First-principles data

Q: What does Boltzmann equation in the hybrid HSE06 give for orthorhombic MgAl2GeN4 (#31) (temperature: 300)?
A: The direction-averaged lattice thermal conductivity κ_lat at 300 K from the HSE06 phonon BTE is 88.96 W m-1 K-1, the phonon thermal conductivity κph in the direction where it is lowest, from the Boltzmann equation with HSE06 at 300 K is 84.43 W m-1 K-1, the lattice thermal conductivity anisotropy ratio κ_max/κ_min at 300 K (BTE, HSE06) is 1.09, the HSE06 average phonon linewidth-to-frequency ratio at 300 K is 0.3 % and the relative coherence contribution to the lattice thermal conductivity at 300 K (BTE, HSE06) is 0.25 %.

Task: estimate the r2SCAN0 result for monoclinic Na3Lu(PO4)2 (#12) (remark: without LO-TO splitting).
Answer: top zone-centre optical mode 1203 cm-1

Task: estimate the DFT (r2SCAN) result for tetragonal calcium cadmium zinc sulfide CaCdZn2S4 (#121).
Answer: net magnetization 0.00 μB per atom

Q: What does DFT (r2SCAN) give for rhombohedral magnesium indium gallium oxide MgInGaO4 (#160)?
A: The cell volume per atom is 11.6 Å³ per atom.

Task: estimate the DFT (r2SCAN) result for monoclinic zirconium niobium carbide ZrNb5C6 (#12).
Answer: cell volume per atom 11.5 Å³ per atom

Task: estimate the DFT (r2SCAN) result for a (2 1 0)-oriented surface of cubic lithium aluminide (#221).
Answer: surface energy γ 0.83 J m⁻²

Task: estimate the strained cells' levels (r2SCAN, without spin-orbit coupling) result for tetragonal Ag2AlBS4 (#82).
Answer: deformation potential constant for holes 1.6 eV

Task: estimate the harmonic phonons (r2SCAN+U, with PBEsol+U's Born charges) result for garnet-type Mn3Al2Ge3O12.
Answer: lowest optical phonon frequency at Γ from r2SCAN+U (negative if imaginary) 95 cm-1, ⟨ωph⟩ (r2SCAN+U) 398 cm-1, vibrational zero-point energy at the r2SCAN+U level 74.1 meV per atom, highest r2SCAN+U phonon frequency 873 cm-1, r2SCAN+U rms vibrational amplitude of O per Cartesian direction at 0 K 0.0543 Å and O mean force constant ⟨F⟩ from r2SCAN+U 263 N/m

Q: What does the Bethe-Salpeter equation (on r2SCAN's bands) give for orthorhombic thallium(III) phosphate (#63)?
A: The lowest singlet exciton binding energy from the Bethe–Salpeter equation is 0.346 eV, the ΔEST is 34.4 meV and the energy spacing from the lowest singlet exciton (S1) to the first nondark one is 0.000 meV.

Q: What does the Bethe-Salpeter equation for an X-ray absorption spectrum (on r2SCAN's bands) give for monoclinic N2S3O (#9)?
A: The X-ray absorption cross section at the first maximum of the oxygen K edge from the Bethe–Salpeter equation is 1.34 Mb.

Task: estimate the DFT (r2SCAN) result for the (10-14) surface of V3Mo3Si2 (R32).
Answer: surface energy γ 2.97 J m⁻²

Task: estimate the DFT (r2SCAN) result for a (1 0 3)-oriented surface of tetragonal praseodymium molybdenum nitride Pr3Mo2N6 (#139).
Answer: work function φ 2.83 eV

Task: estimate the r2SCAN+rVV10 result for rhombohedral intermetallic Ba2NiZn (#160).
Answer: modulus of elasticity in shear 6 GPa and Young modulus 17 GPa

Task: estimate the r2SCAN with the coupling to phonons result for orthorhombic intermetallic Li2BaMg10 (#69).
Answer: Sommerfeld constant from r2SCAN with any spin-orbit coupling correction included 25.61 mJ/(mol K²)

Q: What does DFT (r2SCAN) give for AuSb (P63/mmc)?
A: The K0 is 95 GPa.

Q: What does DD-RSH-CAM with spin-orbit coupling give for monoclinic magnesium zinc oxide MgZn3O4 (#8)?
A: The calculated DD-RSH-CAM minimum direct gap minus fundamental gap is 0.00 eV.

Task: estimate the DFT (r2SCAN) result for a (1 1 2)-oriented surface of orthorhombic intermetallic Sc4PtGa3 (#25).
Answer: surface energy γ 1.39 J m⁻²

Task: estimate the r2SCAN+U result for monoclinic NiAu2GeO4 (#13) (temperature: 300) (remark: without scattering by spins).
Answer: largest eigenvalue of κ_lat (r2SCAN+U, phonon BTE, T = 300 K) 20.35 W m-1 K-1, κl,avg (300 K, isotopically pure, BTE, r²SCAN+U) 15.41 W m-1 K-1, a-axis lattice thermal conductivity κ_lat at 300 K (r2SCAN+U, phonon BTE) 19.63 W m-1 K-1, b-axis lattice thermal conductivity κl at T = 300 K from Boltzmann transport theory at the r²SCAN+U level 11.84 W m-1 K-1 and lattice thermal conductivity along the c axis at 300 K (BTE, r2SCAN+U) 13.42 W m-1 K-1

Task: estimate the DFT (r2SCAN) result for hexagonal intermetallic YCo2Ga3 (#191).
Answer: net magnetization 0.00 μB per atom

Q: What does r2SCAN+rVV10 give for triclinic La5C2I9 (#2)?
A: The net magnetization is 0.00 μB per atom.

Q: What does DFT (r2SCAN) give for a (1 1 1)-oriented surface of pyrochlore samarium zirconate?
A: The surface energy γ is 1.08 J m⁻².

Q: What does G0W0 with the Bethe-Salpeter equation (from r2SCAN) give for cubic calcium cadmium telluride Ca3CdTe4 (#215)?
A: The calculated G0W0+BSE optical gap is 3.29 eV, the energy of the lowest-lying direct excitonic state at the G₀W₀+BSE level is 3.29 eV and the calculated exciton binding energy included in the optical gap is 0.23 eV.

Q: What does DFT (r2SCAN) give for a (1 1 1)-oriented surface of tetragonal barium copper antimonide BaCu2Sb2 (#129)?
A: The work function φ is 3.76 eV.

Task: estimate the phonons alone in r2SCAN, at 300 K result for hexagonal ruthenium boride Ru7B3 (#186).
Answer: electronic mean free path ℓ at T = 300 K calculated with r²SCAN 1.4 nm